Within PBEsol on HSE06 geometries, Os<sub>Ti</sub> in rutile TiO<sub>2</sub> (space group P4<sub>2</sub>/mnm, No. 136) (charge +1, spin 3/2, about D2h symmetry, nucleus: Ti with 6 O at 1.91 to 2.01 Å, 3.6 Å from the atom with the most spin, mean of 4 alike) (remark: hardly checked against measurements for such a metal) is found to have a ⁴⁷Ti isotropic hyperfine coupling constant of -0.12 MHz and an A<sub>dip</sub>(⁴⁷Ti) (A∥ = A<sub>iso</sub> + 2A_dip) of -0.23 MHz. The Zr<sub>Hf</sub>–Ti<sub>Hf</sub> pair in HfO<sub>2</sub> (space group Pca2<sub>1</sub>, No. 29) (charge -1, spin 1/2, about C1 symmetry, nucleus: Ti with 7 O at 2.03 to 2.39 Å, part of the defect and with the most spin) was studied in PBEsol on HSE06 geometries (remark: transition-metal guests' couplings missed their lab check; much of the isotropic part may be the PAW potential's error; the electron may be partly the host's own; the orbital term is left out, and may be large), where its ⁴⁷Ti isotropic hyperfine coupling constant equals 33.9 MHz.